First-principles data

## tetragonal CaSc₂O₄ (space group #141), H substituting for O, substituted fraction x = 1/16
vdW-DF-cx results
computed width of the largest electronic gap close to E_F: 3.853 eV
computed gap between the highest occupied and lowest unoccupied levels: 0.000 eV

## monoclinic Mo₃S₃SeTe₂ (space group #8)
HSE06+D3(BJ) results
computed width of the largest electronic gap close to E_F: 1.163 eV
computed gap between the highest occupied and lowest unoccupied levels: 1.163 eV

## cubic SrCaGe (space group #216), Na substituting for Ca, substituted fraction x = 1/8
SCAN+rVV10 results
remark: doubtful
computed width of the largest electronic gap close to E_F: 0.428 eV

## ScGa3Al2N6 (space group P-4m2)
DD-r²SCANH results
computed width of the largest electronic gap close to E_F: 4.246 eV
computed gap between the highest occupied and lowest unoccupied levels: 4.246 eV